First-principles data

LDA predicts that wurtzite GaN doped with Ti (18.8% of cation sites), charge-compensated by cation vacancies (6.25% of cation sites) (unstressed, disorder represented by a single Ga$_{36}$Ti$_{9}$N$_{48}$ quasirandom cell) (remark: not checked against measurements) has a lattice constant a of 3.185 Å and a lattice constant c of 5.108 Å.